Calculated properties

V2HfCaO8(100) surface (space group I-4m2), film 7.0 angstroms in thickness; DFT-HSE06; theoretical band gap: 4.47 eV
NbS2F2 (space group P-1), ultrathin sheet, 2 layers thick; HISS; theoretical band gap: 3.30 eV
In3NiRh2Mg3 (space group P-62m); r2SCAN+rVV10; theoretical band gap: 0.00 eV
NiCoW2(010) surface (space group C2/m), film 8.3 angstroms in thickness; DFT-HSE06; theoretical band gap: 0.00 eV
Pt7Hf(100) surface (space group I4/mmm), film 9.9 angstroms in thickness; DFT-HSE06; theoretical band gap: 0.00 eV
AuZr8(100) surface (space group I4/mmm), film 19.1 angstroms in thickness; DFT-r2SCAN; theoretical band gap: 0.00 eV
NiCo3Ru2 (space group P3m1); DFT-HSE06; theoretical band gap: 0.00 eV
Ag2HgSiS4 (space group Pmn21); evGW0@r2SCAN; theoretical band gap: 1.69 eV
Mn3NbHf2 (space group P4/mmm); DFT-r2SCAN; theoretical band gap: 0.00 eV
Pt3Al3NbTi (space group Pmm2); DFT-r2SCAN; theoretical band gap: 0.00 eV
Zn2Ti3O(001) surface (space group P4_132), film 8.4 angstroms in thickness; DFT-HSE06; theoretical band gap: 0.00 eV
GaIn2Sb3 (space group P-4m2); DFT (LDA); theoretical band gap: 0.00 eV
Sn3ZnMg4 (space group P4/mmm); N12; theoretical band gap: 0.00 eV
AuCuLaGe2(100) surface (space group I-4m2), film 6.4 angstroms in thickness; DFT-HSE06; theoretical band gap: 0.00 eV
Al4Co2Ir(0001) surface (space group R-3m), film 12.9 angstroms in thickness; vdW-DF; theoretical band gap: 0.00 eV
Bi2In3Sr2 (space group C2/m); MS1; theoretical band gap: 0.00 eV
LaNaSe2(11-20) surface (space group R-3m), film 13.0 angstroms in thickness; WC; theoretical band gap: 1.92 eV
VTe2H (space group R3m); HISS; theoretical band gap: 1.34 eV
TaWVC3(11-20) surface (space group P3m1), film 9.2 angstroms in thickness; HISS+SOC; theoretical band gap: 0.00 eV
ZrHf3Y3LaO14 (space group R-3m); DFT-HSE06; theoretical band gap: 5.08 eV
AuCsSe3(001) surface (space group C2/c), film 10.6 angstroms in thickness; DFT-PBEsol; theoretical band gap: 1.38 eV
CaPt2 (space group P63/mmc), (10-10) surface, 9.3 Å film; SOGGA; theoretical band gap: 0.00 eV
MnSi2, slab cut parallel to the (001) plane, roughly 15 Å in thickness, outermost Si sites occupied by Au; HSEsol; theoretical band gap: 0.00 eV
β-SrCN2(10-10) surface (space group R-3m), film 4.6 angstroms in thickness; DFT-HSE06; theoretical band gap: 3.06 eV
RbCl2 (space group I4/mmm), (100) surface, 4.5 Å film; DFT-HSE06; theoretical band gap: 3.96 eV
CoPtCu4 (space group P-3m1), (10-10) surface, 4.5 Å film; HSE12s; theoretical band gap: 0.00 eV
Pd7Pt2 (space group P-31m); TM; theoretical band gap: 0.00 eV
GaIn4As2Sb3(010) surface (space group Imm2), film 8.9 angstroms in thickness; DFT-HSE06; theoretical band gap: 0.88 eV
Sn2Ni (space group Fm-3m); DFT-HSE06; theoretical band gap: 0.00 eV
Sn7Y3(010) surface (space group Cmmm), film 13.1 angstroms in thickness; DFT-HSE06; theoretical band gap: 0.00 eV
La2Pd6Al, (10-10) film, about 10 Å thick (on the ordered crystal's own axes), with Ce for the outermost La; DFT-PBEsol; theoretical band gap: 0.00 eV
Pt3Si (space group Pnma), (100) surface, 13.8 Å film; DFT-PBEsol; theoretical band gap: 0.00 eV